Within HSE06 on r2SCAN geometries, a Zn atom (bonded to 4 O; 3.72 Å from the defect) at interstitial H (charge +1; as a hydroxyl; nearest metals Zn at 2.3 Å, Ga at 2.4 Å, Zn at 2.8 Å, In at 3.0 Å and Ga at 3.1 Å) in amorphous InGaZnO4 (remark: such values missed their lab check; a learned potential made the glass; the structure isn't a minimum in HSE06; includes a lasting rearrangement of the glass) is found to have a C_Q(⁶⁷Zn) of 22.6 MHz.